{"compound": "amorphous Ga-Zn oxide (Ga:Zn = 5:1)", "system": "Ga atom (bonded to 4 O at 1.83 to 1.87 Å) (the highest in coupling of 3 such), defect-free, quenched sample 7", "method": "LAK on r²SCAN geometries", "remark": "such values missed their lab check; a learned potential made the glass", "quadrupole interaction constant C_Q of the ⁷¹Ga nucleus [MHz]": 6.7}
{"compound": "amorphous Ga-Zn-O with Ga:Zn = 1:1", "system": "Ga atom (bonded to 4 O; 2.90 Å from the defect) at an O vacancy holding one H (charge +1; as H on metal; the missing O was bonded to 1 Ga and 2 Zn; nearest metals Zn at 1.7 Å, Zn at 2.0 Å, Ga at 2.9 Å, Ga at 3.0 Å and Ga at 3.4 Å)", "method": "r²SCAN", "remark": "such values missed their lab check; a learned potential made the glass", "quadrupole interaction constant C_Q of the ⁷¹Ga nucleus [MHz]": 33.6, "asymmetry parameter of the nuclear quadrupole interaction": 0.17}